According to TASK, Heusler AgAuZn2 (remark: not checked against measurements) has a ballistic-limit conductance per cross-sectional area, current crossing the (001) plane of 0.876 ×10¹⁵ S/m², a ballistic-limit conductance per cross-sectional area, current crossing the (110) plane of 0.858 ×10¹⁵ S/m², a ballistic-limit conductance per cross-sectional area, current crossing the (111) plane of 0.889 ×10¹⁵ S/m² and a ballistic conductance per area, mean over all planes of 0.873 ×10¹⁵ S/m². At the HSE06 level, LaRhIn5 in P4/mmm (at the r2SCAN equilibrium geometry) shows a ballistic-limit conductance per cross-sectional area, current crossing the (001) plane of 0.323 ×10¹⁵ S/m², a ballistic-limit conductance per cross-sectional area, current crossing the (100) plane of 0.403 ×10¹⁵ S/m², a ballistic-limit conductance per cross-sectional area, current crossing the (110) plane of 0.435 ×10¹⁵ S/m², a ballistic-limit conductance per cross-sectional area, current crossing the (101) plane of 0.394 ×10¹⁵ S/m² and a ballistic-limit conductance per cross-sectional area, current crossing the (111) plane of 0.415 ×10¹⁵ S/m². At the LAK level, ThSi2-type BaGe2 (at the r2SCAN equilibrium geometry) shows a ballistic-limit conductance per cross-sectional area, current crossing the (001) plane of 0.182 ×10¹⁵ S/m², a ballistic-limit conductance per cross-sectional area, current crossing the (100) plane of 0.247 ×10¹⁵ S/m², a ballistic-limit conductance per cross-sectional area, current crossing the (110) plane of 0.261 ×10¹⁵ S/m², a ballistic-limit conductance per cross-sectional area, current crossing the (101) plane of 0.244 ×10¹⁵ S/m² and a ballistic-limit conductance per cross-sectional area, current crossing the (111) plane of 0.259 ×10¹⁵ S/m². At the LAK level, TiSb2 in I4/mcm (at the r2SCAN equilibrium geometry) shows a ballistic-limit conductance per cross-sectional area, current crossing the (001) plane of 0.112 ×10¹⁵ S/m², a ballistic-limit conductance per cross-sectional area, current crossing the (100) plane of 0.0981 ×10¹⁵ S/m², a ballistic-limit conductance per cross-sectional area, current crossing the (110) plane of 0.0978 ×10¹⁵ S/m², a ballistic-limit conductance per cross-sectional area, current crossing the (101) plane of 0.109 ×10¹⁵ S/m² and a ballistic-limit conductance per cross-sectional area, current crossing the (111) plane of 0.109 ×10¹⁵ S/m². At the r2SCAN level, skutterudite BaPt4Ge12 (at the r2SCAN equilibrium geometry) shows a ballistic-limit conductance per cross-sectional area, current crossing the (001) plane of 0.382 ×10¹⁵ S/m², a ballistic-limit conductance per cross-sectional area, current crossing the (110) plane of 0.386 ×10¹⁵ S/m² and a ballistic-limit conductance per cross-sectional area, current crossing the (111) plane of 0.388 ×10¹⁵ S/m². According to LAK, LaSn2 in Cmmm (structure optimized with r2SCAN, axes chosen so that b > c > a) has a ballistic-limit conductance per cross-sectional area, current crossing the (001) plane of 0.382 ×10¹⁵ S/m², a ballistic-limit conductance per cross-sectional area, current crossing the (100) plane of 0.450 ×10¹⁵ S/m², a ballistic-limit conductance per cross-sectional area, current crossing the (010) plane of 0.293 ×10¹⁵ S/m², a ballistic-limit conductance per cross-sectional area, current crossing the (110) plane of 0.441 ×10¹⁵ S/m², a ballistic-limit conductance per cross-sectional area, current crossing the (101) plane of 0.406 ×10¹⁵ S/m² and a ballistic-limit conductance per cross-sectional area, current crossing the (011) plane of 0.379 ×10¹⁵ S/m². At the HSE06 level, full-Heusler Ni2ZrIn (at the r2SCAN equilibrium geometry) shows a ballistic-limit conductance per cross-sectional area, current crossing the (001) plane of 0.595 ×10¹⁵ S/m², a ballistic-limit conductance per cross-sectional area, current crossing the (110) plane of 0.645 ×10¹⁵ S/m² and a ballistic-limit conductance per cross-sectional area, current crossing the (111) plane of 0.682 ×10¹⁵ S/m². According to LAK, Re2C in P63/mmc (at the r2SCAN equilibrium geometry) has a ballistic-limit conductance per cross-sectional area, current crossing the (0001) plane of 0.885 ×10¹⁵ S/m², a ballistic-limit conductance per cross-sectional area, current crossing the (10-10) plane of 0.497 ×10¹⁵ S/m², a ballistic-limit conductance per cross-sectional area, current crossing the (11-20) plane of 0.494 ×10¹⁵ S/m² and a ballistic-limit conductance per cross-sectional area, current crossing the (10-11) plane of 0.556 ×10¹⁵ S/m². At the r2SCAN level, HfIrGe in Pnma (r2SCAN-optimized geometry with lattice parameters b < a < c) shows a ballistic-limit conductance per cross-sectional area, current crossing the (001) plane of 0.438 ×10¹⁵ S/m², a ballistic-limit conductance per cross-sectional area, current crossing the (100) plane of 0.357 ×10¹⁵ S/m², a ballistic-limit conductance per cross-sectional area, current crossing the (010) plane of 0.380 ×10¹⁵ S/m², a ballistic-limit conductance per cross-sectional area, current crossing the (110) plane of 0.366 ×10¹⁵ S/m², a ballistic-limit conductance per cross-sectional area, current crossing the (101) plane of 0.409 ×10¹⁵ S/m² and a ballistic-limit conductance per cross-sectional area, current crossing the (011) plane of 0.410 ×10¹⁵ S/m². At the r2SCAN level, Ca5Pb3 in P63/mcm (at the r2SCAN equilibrium geometry) shows a ballistic-limit conductance per cross-sectional area, current crossing the (0001) plane of 0.330 ×10¹⁵ S/m², a ballistic-limit conductance per cross-sectional area, current crossing the (10-10) plane of 0.130 ×10¹⁵ S/m², a ballistic-limit conductance per cross-sectional area, current crossing the (11-20) plane of 0.129 ×10¹⁵ S/m² and a ballistic-limit conductance per cross-sectional area, current crossing the (10-11) plane of 0.272 ×10¹⁵ S/m². According to PBEsol, Lu2NiSn6 in Cmmm (r2SCAN structure, axes a < c < b) has a ballistic-limit conductance per cross-sectional area, current crossing the (111) plane of 0.469 ×10¹⁵ S/m². At the PBEsol level, CaZn2Si2 in I4/mmm (r2SCAN structure) shows a ballistic-limit conductance per cross-sectional area, current crossing the (001) plane of 0.270 ×10¹⁵ S/m², a ballistic-limit conductance per cross-sectional area, current crossing the (100) plane of 0.349 ×10¹⁵ S/m², a ballistic-limit conductance per cross-sectional area, current crossing the (110) plane of 0.343 ×10¹⁵ S/m², a ballistic-limit conductance per cross-sectional area, current crossing the (101) plane of 0.344 ×10¹⁵ S/m² and a ballistic-limit conductance per cross-sectional area, current crossing the (111) plane of 0.341 ×10¹⁵ S/m². According to LAK, ZrRu2 in P63/mmc (r2SCAN structure) has a ballistic-limit conductance per cross-sectional area, current crossing the (0001) plane of 0.556 ×10¹⁵ S/m², a ballistic-limit conductance per cross-sectional area, current crossing the (10-10) plane of 0.446 ×10¹⁵ S/m², a ballistic-limit conductance per cross-sectional area, current crossing the (11-20) plane of 0.453 ×10¹⁵ S/m² and a ballistic-limit conductance per cross-sectional area, current crossing the (10-11) plane of 0.496 ×10¹⁵ S/m². According to HSE06, Ca2AgSi3 in Fmmm (r2SCAN-optimized geometry with lattice parameters a < b < c) has a ballistic-limit conductance per cross-sectional area, current crossing the (111) plane of 0.115 ×10¹⁵ S/m². According to r2SCAN + SOC, HfNi3 in P63/mmc (r2SCAN structure) has a ballistic-limit conductance per cross-sectional area, current crossing the (0001) plane of 0.259 ×10¹⁵ S/m², a ballistic-limit conductance per cross-sectional area, current crossing the (10-10) plane of 0.151 ×10¹⁵ S/m², a ballistic-limit conductance per cross-sectional area, current crossing the (11-20) plane of 0.152 ×10¹⁵ S/m² and a ballistic-limit conductance per cross-sectional area, current crossing the (10-11) plane of 0.215 ×10¹⁵ S/m². At the r2SCAN level, CaPdIn2 in Cmcm (structure optimized with r2SCAN, axes chosen so that b > c > a) shows a ballistic-limit conductance per cross-sectional area, current crossing the (111) plane of 0.482 ×10¹⁵ S/m².